formula; space group; system; functional; remark; result; measured
GeBi₃SbTe₇; P3m1; neutral Sb interstitial (Sbᵢ), 36-atom cell, from the pure elements; rVV10; doubtful; defect formation energy 2.51 eV; -
MgZnSe₂; R3m; -; PBEsol; -; formation energy from the elements -0.92 eV atom⁻¹; -
Pb₂SSe; R3̄m; Te substitutional on Se (Te_{Se}), 1 in 7; PBE; -; "a 4.338 Å; lattice parameter c 21.30 Å; ⟨d⟩ from the doped site to its 6 NNs 3.200 Å; ΔV/V (per-atom volumes) 1.242 %"; -
Cd₃Hg₂S₂Te₃; Cm; -; LDA; -; mean nearest-neighbour (NN) distance of cadmium for a coordination number of 4 2.679 Å; -
ScAu3; P63/mmc; neutral Au interstitial, 24-atom cell; PBE; -; electronic DOS in a window of about ±0.4 eV centered on the Fermi energy 0.490 states/eV per atom; -
RhCoPtAl₃; P4mm; neutral Pt-on-Co antisite defect (Pt_{Co}), 24-atom cell, from the pure elements; PBE; -; defect formation energy -0.53 eV; -
LiC₆; P6/mmm; (101̄0)-oriented surface, 3.7 Å film; SevenNet-l3i5 (machine-learned potential); -; surface energy 3.06 J m-2; -
WGeSi; I4mm; -; PET-MAD-S 1.6 (machine-learned potential); -; "GH 151.4 GPa; E_VRH 358.5 GPa; C11 347.2 GPa; C12 108.0 GPa; C13 95.10 GPa; C33 412.8 GPa"; -
HfZr₂TiO₈; I4̄; neutral Zr interstitial (Zrᵢ), 24-atom cell, from the pure elements; PBE; -; defect formation energy 2.28 eV; -
2H-MoTe₂; P6₃/mmc; 2D sheet, 4 layers; rev-vdW-DF2; -; VBM depth below vacuum 4.99 eV; MoTe2 (P63/mmc): ionisation energy 4.9 eV ((0001) face, photoemission)
ZrTi₃O₈; I4̄2m; -; PBEsol; doubtful: the cell and its end members may not have kept one structure; mixing enthalpy with respect to P42/nmc ZrO₂ and P42/nmc TiO₂ -5.056 meV/atom; -
RhCuAl₂; C2/m; -; PBEsol; -; K0 153 GPa; -
Be₂Li; Fd3̄m; neutral Li-on-Be antisite defect (Li_{Be}), 48-atom cell, Be-rich; PBE; -; defect formation energy 0.52 eV; -
TaNbP₂; Cm; -; r2SCAN; -; electronic DOS in a window of about ±0.4 eV centered on the Fermi energy 0.186 states/eV per atom; -
ThFeB₄; Cmmm; -; r2SCAN; -; V/N 10.7 A^3/atom; -
cubic LaH₃; -; -; PBEsol; doubtful; electronic DOS in a window of about ±0.2 eV centered on the Fermi energy 0.036 states/eV per atom; -
Cd2SiGeAs4; I-4; neutral As-on-Cd antisite (site 1 of 2), 32-atom cell, from the pure elements; PBEsol+D3(BJ); doubtful: it includes the strain energy of another functional's geometry; defect formation energy 1.67 eV; -
In₄SeS₃; Pm3̄m; -; LDA; -; V/N 22.0 A^3/atom; -
LaCe₂Ir₉; R3m; -; SCAN; doubtful: the average over energy may be far from the value at the Fermi level itself, and can even change the other way; electronic DOS in a window of about ±0.4 eV centered on the Fermi energy 1.124 states/eV per atom; -
InAlP₂; P4̄m2; Ga substitutional on Al (Ga_{Al}), 1 in 8; PBEsol; -; "a 4.005 Å; lattice parameter c 5.671 Å; ⟨d⟩ from the doped site to its 4 NNs 2.381 Å; ΔV/V (per-atom volumes) -0.028 %"; -
Hf₂Se₃Te; P3m1; S substitutional on Se (S_{Se}) (site 3 of 3), 1 in 12; PBE+D3(BJ); -; "a 3.734 Å; lattice parameter c 12.47 Å; ⟨d⟩ from the doped site to its 3 NNs 2.544 Å; ΔV/V (per-atom volumes) -0.623 %"; -
YSc₃InN₅; Imm2; -; PBEsol; -; "a 3.248 Å; b lattice parameter 4.596 Å; lattice parameter c 16.23 Å; density ρ 5.603 g cm⁻³; average nearest-neighbor distance 2.255 Å; min. internuclear distance 2.231 Å"; -
Mg6SnAs; Amm2; Ag substituting for Mg (next to 10 Mg and 2 Sn), 4.17% Ag; LDA; -; electronic DOS in a window of about ±0.4 eV centered on the Fermi energy 0.349 states/eV per atom; -
Li₂TaNbO₆; R3; Sn substitutional on Nb (Sn_{Nb}), 1 in 4; PBEsol; -; ΔE_sub 6.70 eV; -
B2 LuAu; -; (110)-oriented surface, 5.0 Å film; AM05; -; electronic DOS in a window of about ±0.2 eV centered on the Fermi energy 0.553 states/eV per atom; -
rock-salt AlN; -; -; PBEsol; -; a 4.045 Å; a = 4.04 Å (rocksalt)
FeNiPt2; P4/mmm; -; PET-OMat-S (machine-learned potential); -; V/N 13.2 A^3/atom; -
As2Si3O9; P63/m; sheet, 1 layer; HSE06; -; theoretical lowest direct band-gap energy E_dir 6.791 eV; -
NaAuPb; Fmmm; -; PBEsol; -; electronic DOS in a window of about ±0.4 eV centered on the Fermi energy 0.344 states/eV per atom; -
TiMoS₄; P6̄m2; neutral Ti vacancy (V_{Ti}), 24-atom cell; PBE+D3(BJ); doubtful: the cell, or its vacuum, may be too small for this result; electronic DOS in a window of about ±0.4 eV centered on the Fermi energy 0.103 states/eV per atom; -
ZrRuN₂; R3̄m; (112̄0)-oriented surface, 6.6 Å film; PBE; -; "average nearest-neighbor distance 2.118 Å; vertical distance between the film's topmost and bottommost nuclei 4.937 Å; min. internuclear distance 2.100 Å"; -
In3Se2S; Cm; sheet, 1 layer; PBE+D3(BJ); -; theoretical lowest direct band-gap energy E_dir 1.782 eV; -